[r²SCAN] Zr4CN3 (space group R-3m), (01-18) surface: WF = 2.4 eV
[r²SCAN] Sn2SrZn (space group P2_1/m), (11-1) face: WF = 3.7 eV
[r²SCAN] Cu2SnZr (space group P6_3/mmc), (10-10) face: WF = 4.9 eV
[r²SCAN] Nb2PdSe6 (space group C2/m), (20-1) face: WF = 5.3 eV
[r²SCAN] CoFe2 (space group I4/mmm), (110) face: WF = 4.9 eV
[r²SCAN] Cr2Th3N6 (space group I4/mmm), (107) surface: WF = 3.2 eV
[r²SCAN] KNi2S2 (space group I4/mmm), (102) face: WF = 3.6 eV
[r²SCAN] NbSiTi2 (space group Cmcm), (010) face: WF = 3.9 eV
[r²SCAN] MnGa2 (space group P-1), (1-11) surface: WF = 4.2 eV
[r²SCAN] Ge2Mn13 (space group P-1), (100) face: WF = 4.4 eV
[r²SCAN] Au8Rh (space group I4/mmm), (301) face: WF = 5.3 eV
[r²SCAN] Cu7Ge (space group Fm-3m), (110) face: WF = 4.4 eV
[r²SCAN] Ac2Ca5 (space group I4/mmm), (105) face: WF = 2.9 eV
[r²SCAN] PtV5 (space group C2/m), (101) face: WF = 4.7 eV
[r²SCAN] Ti2NbAl (space group Cmcm), (110) surface: WF = 4.0 eV
[r²SCAN] L10 GaMn (space group P4/mmm), (101) face: WF = 4.5 eV
[r²SCAN] Al2B2Mn3 (space group Cmmm), (150) face: WF = 4.9 eV
[r²SCAN] AlN2Y3 (space group P6_3/mmc), (10-10) face: WF = 2.6 eV
[r²SCAN] Al3AuTa2 (space group P6_3/mmc), (11-20) face: WF = 4.5 eV
[r²SCAN] Ge2La3Si2 (space group C2/m), (40-1) face: WF = 3.3 eV
[r²SCAN] CoNiSi (space group Pnma), (013) face: WF = 5.0 eV
[r²SCAN] Ni3PtSi4 (space group P2_1/m), (011) face, no spin: WF = 4.8 eV
[r2SCAN+rVV10] Ta2NbTe6 (space group C2/m), (20-1) surface: WF = 5.0 eV
[r²SCAN] CuGa2Ti3 (space group Cmmm), (131) face: WF = 4.3 eV